{"formula": "YPtAs(10-13) surface", "sg": "P6_3/mmc, #194", "xc": "r2SCAN+rVV10", "γ_surf [J/m²]": 1.46}
{"formula": "Sc2ZrCo", "sg": "Pnma, #62", "xc": "PBEsol", "bulk modulus B0 [GPa]": 87}
{"formula": "CuGeAsS", "sg": "R3m, #160", "xc": "r2SCAN", "phonon mean free path at which the normalized cumulative κL reaches 0.5 (BTE with r2SCAN, T = 300 K) [nm]": 180.6, "Γ_4ph/Γ_total of heat-carrying phonons at 300 K (r2SCAN, BTE) [%]": 13.9}
{"formula": "Cu3TaTe2Se2", "sg": "Cmm2, #35", "xc": "Boltzmann equation in r2SCAN+rVV10", "coherence fraction κC/(κP + κC) at 300 K from r2SCAN BTE calculations [%]": 1.10, "κL,max/κL,min at 300 K (r2SCAN, BTE)": 1.08, "lattice thermal conductivity along the least conductive direction at 300 K (BTE, r2SCAN) [W/mK]": 4.66, "r2SCAN+vdW average phonon linewidth-to-frequency ratio at 300 K [%]": 1.5, "mean phonon thermal conductivity κph at 300 K calculated using r2SCAN with van der Waals corrections [W/mK]": 4.82}
{"formula": "Nb2MoO8", "sg": "P1", "xc": "r2SCANh", "net magnetic moment μ [μ_B/atom]": 0.00}
{"formula": "Co3Pt8", "sg": "C2/m, #12", "xc": "r2SCAN", "theoretical energy gap [eV]": 0.00}
{"formula": "RaZn2O3", "sg": "Immm, #71", "xc": "Boltzmann equation in r2SCAN", "coherence fraction κC/(κP + κC) at 300 K from r2SCAN BTE calculations [%]": 13.30, "κL,max/κL,min at 300 K (r2SCAN, BTE)": 1.22, "lattice thermal conductivity along the least conductive direction at 300 K (BTE, r2SCAN) [W/mK]": 2.89, "⟨Γ/ω⟩ (phonon BTE, r2SCAN, 300 K) [%]": 6.33, "κl,avg at T = 300 K (r²SCAN) [W/mK]": 3.15}
{"formula": "AgIn3Sb2Se2", "sg": "P-4m2", "xc": "r2SCAN+rVV10", "mean atomic volume [Å3/atom]": 31.1}